Calculated properties

[r2SCAN] lanthanum chromium arsenide LaCrAs2 in No. 166, (11-20) surface plane, 4.0 Å thick film: near-Fermi-level density of states (DOS, window half-width ≈ 0.2 eV) = 0.379 states/eV per atom, spin polarization ratio near the Fermi energy = 99.77 %, highest spin moment of any atom = 3.219 Bohr magnetons
[MACE-MPA-0 (machine-learned potential)] BaVNiP2 in I-4m2, (100) surface, 7.7 Å film: γ_surf = 1.14 J m⁻²
[rMS-RPBEl] L21 TiCo2Al, Ir_Co, site fraction 1/16: near-Fermi-level density of states (DOS, window half-width ≈ 0.4 eV) = 0.339 states/eV per atom, spin polarization ratio near the Fermi energy = 95.34 %, total spin magnetic moment of the cell = 8 Bohr magnetons, highest spin moment of any atom = 0.835 Bohr magnetons
[HSE06] sodium neptunium oxide Na4NpO5 in No. 87, V_O× (6-fold site), supercell size: 30 atoms: calculated energy gap between occupied and unoccupied states = 0.461 eV, total spin magnetic moment of the cell = 3 Bohr magnetons, highest spin moment of any atom = 1.125 Bohr magnetons
[PBEsol+SOC] intermetallic LuNi, (010) surface slab, roughly 8 Å in thickness, outermost Lu sites occupied by Sc: near-Fermi-level density of states (DOS, window half-width ≈ 0.2 eV) = 0.812 states/eV per atom
[r2SCAN+rVV10] Rb2NaCrF6 in Fm-3m, (110) surface, 8.9 Å film: γ_surf = 0.65 J m⁻²
[r2SCAN] intermetallic TiCu2 in No. 191, (10-10) surface plane, 10.9 Å thick film: mean distance to the closest neighbouring atom = 2.457 Å, film thickness t from the outermost nuclear positions = 9.688 Å, closest atom–atom distance = 2.420 Å
[HSE06] scandium indium aluminum nitride Sc2In3AlN6 in No. 25: calculated maximum gap around the Fermi energy = 2.094 eV, calculated energy gap between occupied and unoccupied states = 2.094 eV
[r2SCAN] fergusonite YNbO4, Lu_Y, site fraction 1/4: unit-cell edge length a = 7.069 Å, lattice constant b = 10.95 Å, c = 5.085 Å, avg. dopant–NN distance (8 neighbors) = 2.331 Å, relative change in volume per atom = -0.792 %
[r2SCAN+SOC] strontium zinc aluminum silicide SrZn2AlSi in No. 107, V_Al×, 25-atom simulation cell, with respect to the elemental phases (remark: doubtful): formation energy E_f = 1.39 eV
[HSE06] Ba2MnReO6 in I4/mmm, neutral O vacancy (site 1 of 2), 30-atom cell (remark: doubtful): total spin magnetic moment of the cell = 9.999 Bohr magnetons, highest spin moment of any atom = 4.457 Bohr magnetons
[mBEEF] intermetallic TiMoAl2 in No. 44, (010) surface plane, 10.5 Å thick film (remark: doubtful: it includes the strain energy of another functional's geometry): γ_surf = 1.92 J m⁻²
[PBEsol+DMFT] MnGa in R-3m: maximum PM-phase persistent d-shell moment = 2.935 Bohr magnetons, highest instantaneous on-site magnetic moment of the d electrons = 3.249 Bohr magnetons
[PBEsol] niobium tungsten iridium oxide NbWIrO9 in No. 143: near-Fermi-level density of states (DOS, window half-width ≈ 0.4 eV) = 0.347 states/eV per atom
[rVV10] Pt2SSe3 in No. 11: V/N = 21.2 Å3/atom
[MACE-MPA-0 (machine-learned potential)] CaPtPdIn in F-43m, Cd substituting for Ca, 1 in 8: substitution energy E_sub = 1.05 eV
[HSE06] yttrium gold telluride Y7Au2Te2 in No. 44, V_Te× (8-fold site), 33-atom simulation cell, with respect to the elemental phases (remark: doubtful: it includes the strain energy of another functional's geometry): formation energy E_f = 4.45 eV
[LDA] zinc gallium selenide ZnGa2Se4 in No. 227: V/N = 20.9 Å3/atom
[HSE06] VOF in P41212: ΔHf = -3.05 eV/atom
[HISS] GaAl3B4CN7 in No. 1, two dopants in close proximity (remark: doubtful: the cells may differ in a second way, such as a distortion that only some of them made, so their differences needn't come from the stated change): calculated maximum gap around the Fermi energy = 4.447 eV, calculated energy gap between occupied and unoccupied states = 4.447 eV
[r2SCAN] Sc4InC2S in No. 187: unit-cell edge length a = 3.399 Å, c = 13.63 Å
[PBEsol+SOC] cesium rhodium oxide Cs4RhO4 in No. 12: highest spin moment of any atom = 1.520 Bohr magnetons, largest orbital moment magnitude on any atom = 0.091 Bohr magnetons
[BEEF-vdW] Zn5SeTe4 in No. 119: calculated maximum gap around the Fermi energy = 0.911 eV, calculated energy gap between occupied and unoccupied states = 0.911 eV
[r2SCAN] double perovskite Pb2CoTeO6 in No. 12, Ga_Co, site fraction 1/4: substitution energy E_sub = -0.50 eV
[r2SCAN+rVV10] Ti2Pt9Ge in P4/mmm, Au substituting for Pt (site 1 of 4), 1 in 18: near-Fermi-level density of states (DOS, window half-width ≈ 0.4 eV) = 0.534 states/eV per atom
[rVV10] titanium tin selenide TiSnSe4 in No. 13 (remark: doubtful: it relaxed to a cell whose proportions differ from the given one's by over 8%): V/N = 25.1 Å3/atom
[r2SCAN] intermetallic Ag3Pt4 in No. 139: ρ_calc = 16.31 g/cm3, mean distance to the closest neighbouring atom = 2.791 Å, mean separation ⟨d⟩ between platinum and its 8 closest neighbors = 2.786 Å
[PET-MAD-S 1.6+D3(BJ) (machine-learned potential)] stannite-type Zn2CuGaS4: B0 = 79 GPa
[PBEsol+DMFT] Ti8C4O3 in C2/m, neutral C vacancy (site 3 of 3), 30-atom cell: maximum PM-phase persistent d-shell moment = 0.123 Bohr magnetons, highest instantaneous on-site magnetic moment of the d electrons = 1.555 Bohr magnetons
[LDA] tungsten oxide WO3 in No. 129, Hf_W, site fraction 1/8: calculated maximum gap around the Fermi energy = 1.108 eV, calculated energy gap between occupied and unoccupied states = 0.000 eV; vs lab value: WO3 (P21/c): band gap 2.7 eV (n-type)
[DSH] SrB2MnO6 in No. 148: calculated maximum gap around the Fermi energy = 4.559 eV, calculated energy gap between occupied and unoccupied states = 4.559 eV, highest spin moment of any atom = 2.980 Bohr magnetons
[PBEsol] antiferrodistortive SrTiO3, H_O (6-fold site), site fraction 1/24: substitution energy E_sub = 4.00 eV